Computed values

Calculations on an ε-dititanium nitride(001) slab (6.1 Å film) with DFT (r2SCAN) yield a near-Fermi-level density of states (DOS, window half-width ≈ 0.2 eV) of 0.962 states/eV per atom.
With DFT-PBE, we obtain for a fcc zinc(001) slab (7.7 Å film) (remark: doubtful: the k-mesh, or the interpolation on it, may be too coarse) a near-Fermi-level density of states (DOS, window half-width ≈ 0.2 eV) of 0.314 states/eV per atom.